First-principles data

Q: What does HISS give for a dangling bond of N3≡Ga• type near the GaN(0001)/HfO2 interface (0.7 Å into the GaN from interface 1, the Ga face, (0001), of GaN against HfO2, total charge +1, reaction: Ga-H + H on an anion → bare Ga + H2) (remark: one path at one site in one model; not checked against measurements)?
A: The E_initial w.r.t. isolated dangling bond (q = 0) + H2(g) + hole at the GaN VB edge is -3.90 eV, the transition state energy (ETS) with respect to the isolated neutral DB, gaseous H2 and a hole at the GaN valence band edge is -2.96 eV and the energy of the final state with respect to the bare neutral dangling bond, a free H2 molecule and a hole at the GaN valence band maximum is -3.46 eV.